First-principles data

4H-SiC, pair made of a Cl dopant on a C site and a vanadium dopant on a Si site, 4H polytype, charge +3, spin 1/2, on the quasi-cubic site of C and the quasi-cubic site of Si, about Cs symmetry, nucleus: C with 4 Si at 1.94 to 2.01 Å and 1 V at 2.22 Å, 2.22 Å from the atom with the most spin / DD-PBE0 on HSE06 geometries / ¹³C isotropic hyperfine parameter a_iso: -4.65 MHz / dipolar ¹³C hyperfine coupling constant T (A∥ = a_iso + 2T): 2.59 MHz / ∫(ρ↑ − ρ↓) dV over the atom's Voronoi cell: 0.020 electrons
C (space group No. 227), Zn_{C} center, charge 0, spin 1, about C2v symmetry, nucleus: C with 4 C at 1.50 to 1.56 Å, 1.5 Å from the atom with the most spin, mean of 2 alike / HSE / ¹³C isotropic hyperfine parameter a_iso: -6.30 MHz / dipolar ¹³C hyperfine coupling constant T (A∥ = a_iso + 2T): 1.29 MHz / ∫(ρ↑ − ρ↓) dV over the atom's Voronoi cell: 0.011 electrons / s contribution to the site's PAW-sphere spin magnetisation: -0.002 electrons / net p-electron spin within the atom's projector augmented-wave sphere: 0.001 electrons